Computed values

[RPBE//rev-vdW-DF2] CHCCHCHC adsorbed on Cu(111) (remark: the same calculation in rev-vdW-DF2 missed its lab check): energy of formation from CH₄(g) and H₂(g) = 9.58 eV
[rev-vdW-DF2] TiBr₂ adsorbate on the Si termination of TiSi(210) (axis convention b < c < a) (remark: this method missed its lab check): formation energy, ΔE_form, using solid Ti, HBr gas and H₂ gas as references = -4.09 eV
[r2SCAN+rVV10//rev-vdW-DF2] Co(CH2CHCH2)(CO) adsorbed on Co/Si-terminated CoSi2(110) (remark: the same calculation in rev-vdW-DF2 missed its lab check): E_f (vs. Co(s), CH₄(g), H₂O(g), H₂(g)) = 3.94 eV
[optB88-vdW//rev-vdW-DF2] SiHCH₃* on Si-terminated Mo₃Si(110) (remark: the same calculation in rev-vdW-DF2 missed its lab check; some starts fell apart, so it may be short-lived): formation energy w.r.t. CH₄(g) + SiH₄(g) + H₂(g) = -0.74 eV